{"formula": "Ta2Si", "sg": "P-3m1", "xc": "DFT-r2SCAN", "N(E) within ~0.2 eV of E_F [states/eV per atom]": 0.361, "average Fermi velocity [10⁵ m/s]": 4.942, "direction-averaged ω_p [eV]": 4.184, "intraband plasma energy for polarisation parallel to the basal plane [eV]": 4.449, "Drude ħω_p (c-axis component) [eV]": 3.596, "orientation-averaged ρλ product [10⁻¹⁶ Ω m²]": 18.26}
{"formula": "δ-AuSn", "sg": "P63/mmc", "case": "+1.6% biaxial strain in the (11-20) plane", "xc": "DFT-r2SCAN", "N(E) within ~0.2 eV of E_F [states/eV per atom]": 0.328, "average Fermi velocity [10⁵ m/s]": 11.77, "direction-averaged ω_p [eV]": 7.410, "orientation-averaged ρλ product [10⁻¹⁶ Ω m²]": 11.16, "E(ε) − E(0) [meV/atom]": 3.565, "average of the two in-plane principal stresses (tension taken as positive) [GPa]": 1.466}
{"formula": "Au (gold)", "xc": "DFT-PBEsol", "N(E) within ~0.2 eV of E_F [states/eV per atom]": 0.283, "average Fermi velocity [10⁵ m/s]": 13.39, "Voigt–Reuss–Hill shear modulus [GPa]": 24.67, "Young's modulus (Voigt–Reuss–Hill average) [GPa]": 70.72, "c11 [GPa]": 194.8, "c12 [GPa]": 167.5, "experiment": "shear modulus 27 GPa (polycrystal, pure, annealed), Young's modulus 74.5 GPa (fcc), C11 194 GPa (single crystal), C12 157 GPa (single crystal, 298 K, adiabatic)"}
{"formula": "V3CdN", "sg": "Pm-3m", "xc": "DFT-PBE", "N(E) within ~0.2 eV of E_F [states/eV per atom]": 1.419}
{"formula": "fluorite-type PtGa2", "sg": "Fm-3m", "xc": "WC", "N(E) within ~0.2 eV of E_F [states/eV per atom]": 0.383, "average Fermi velocity [10⁵ m/s]": 10.50}
{"formula": "A15 Zr3Au", "xc": "r2SCAN+SOC", "N(E) within ~0.2 eV of E_F [states/eV per atom]": 0.924}
{"formula": "hcp Mg", "sg": "P63/mmc", "case": "+4.5% biaxial strain in the (10-10) plane", "xc": "PBE+rVV10L", "N(E) within ~0.2 eV of E_F [states/eV per atom]": 0.428, "average Fermi velocity [10⁵ m/s]": 9.841, "direction-averaged ω_p [eV]": 7.944, "orientation-averaged ρλ product [10⁻¹⁶ Ω m²]": 9.392, "average of the two in-plane principal stresses (tension taken as positive) [GPa]": 2.272}
{"formula": "MoAl2", "sg": "P6/mmm", "xc": "DFT-PBE", "N(E) within ~0.2 eV of E_F [states/eV per atom]": 0.606}
{"formula": "Heusler LiNi2Sn", "case": "using the MgNi2Sn cell parameters", "xc": "DFT-r2SCAN", "N(E) within ~0.2 eV of E_F [states/eV per atom]": 0.677, "average Fermi velocity [10⁵ m/s]": 4.686, "spin polarization near E_F [%]": -26.62, "highest spin moment of any atom [μB]": 0.185}
{"formula": "ScAuSn", "sg": "P63/mmc", "case": "on the lattice of LiAuSn", "xc": "DFT (LDA)", "N(E) within ~0.2 eV of E_F [states/eV per atom]": 0.812}
{"formula": "L12 HfRh3", "xc": "DFT-PBE", "N(E) within ~0.2 eV of E_F [states/eV per atom]": 0.853, "average Fermi velocity [10⁵ m/s]": 4.412}
{"formula": "A15 Mo3Al", "case": "using the Mo3Ga cell parameters", "xc": "DFT-PBE", "N(E) within ~0.2 eV of E_F [states/eV per atom]": 0.420}